First-principles data

With r²SCAN+rVV10 on rescaled rev-vdW-DF2 geometries, we obtain for I filling a single Ni vacancy 4.4 Å beneath the δ-Ni2Si(100) surface with Ni termination (cell edges b₀ < a₀ < c₀) (remark: the same calculation in rev-vdW-DF2 missed its lab check on pure metals; the clean slab may be magnetic; metastable, as a structure with a displaced host atom lies over 1 eV lower) a substitutional defect formation energy E_f (I source: gaseous HI − ½ H2, Ni sink: ferromagnetic solid Ni) of 6.58 eV.
With r²SCAN+rVV10 on rescaled rev-vdW-DF2 geometries, we obtain for the Si-terminated CoSi2(111) slab with Ru substituted at one Si site 4.5 Å below the surface (remark: the same calculation in rev-vdW-DF2 missed its lab check on pure metals; the thin clean slab is slightly more stable with its upper planes slid) a formation energy of substitutional Ru on the Si site (referenced to the elemental solids) of 0.42 eV and an energy change on moving the impurity to this site from an equivalent site 6.1 Å below the surface of -0.01 eV.
Calculations on substitutional Hf at a site 5.2 Å below the Rh(110) surface with r²SCAN+rVV10 on rescaled rev-vdW-DF2 geometries (remark: the same calculation in rev-vdW-DF2 missed its lab check on pure metals) yield a formation energy of substitutional Hf on the Rh site (referenced to the elemental solids) of -2.68 eV.
Calculations on Ta in place of one Si atom 4.6 Å below the Si-terminated NiSi2(111) surface with BEEF-vdW on rescaled rev-vdW-DF2 geometries (remark: the same calculation in rev-vdW-DF2 missed its lab check on pure metals) yield a formation energy of substitutional Ta on the Si site (referenced to the elemental solids) of 0.81 eV.